Calculated properties

[hybrid DFT (HSE06)] tetragonal BiSrLi (P4/nmm), (100) facet, t_film = 4.8 Å: conduction band minimum below the vacuum level = 2.35 eV
[DFT (r2SCAN)] orthorhombic CuYSrS3 (Cmcm), As-on-S substitution (5-fold site), 1 of 18 replaced: substitution energy = 2.96 eV
[SevenNet-l3i5 (machine-learned potential)] CsAgPbF6 (P312), neutral Li interstitial, 27-atom cell, from the pure elements: ΔE_f = -3.34 eV
[MACE-MPA-0 (machine-learned potential)] Ba2Au3Cu (Fmmm), neutral H interstitial, 36-atom cell, from the pure elements: ΔE_f = -0.13 eV
[DFT (PBEsol)] tetragonal Ga2MgTe4 (I-42m), (101) facet, t_film = 16.1 Å: IP = 5.25 eV
[DFT-LDA] Cs2TeCl4I2 (I4/m), neutral Cl-on-I antisite, 36-atom cell: theoretical maximum bandgap in the neighbourhood of the Fermi energy = 1.724 eV, theoretical HOMO-LUMO gap = 1.724 eV
[r2SCAN+D3(BJ)] Ge3Si2C (I-4m2), (100) surface, 7.4 Å film, hydrogen-capped: theoretical smallest direct gap = 0.570 eV
[hybrid DFT (HSE06)] LaBi3 (I4/mmm), (100) surface, 4.7 Å film: theoretical energy gap = 0.00 eV